First-principles data

[r2SCAN meta-GGA] Al substituting for Si at the (211) twin boundary in C11b MoSi2, one Si atom replaced by solute per 0.85 nm² of GB, 1.2 Å from the boundary plane (remark: not checked against measurements): E_seg relative to a substitutional site in bulk MoSi2 (negative if bound) = -0.07 eV